formula & case & theory & remark & largest-magnitude change in C-N bond length on adsorption (signed) [Å] \\
\hline
SiH2(NEt2)2 adsorbed on bare TiN(111), ending in Ti & coverage 0.68 × 10¹⁴ cm⁻², molecular state & r2SCAN+rVV10 & the slab's magnetism is unchecked; the slab's magnetism is probably much exaggerated; at best metastable, as a reacted form is lower in r2SCAN+rVV10 & 0.035 \\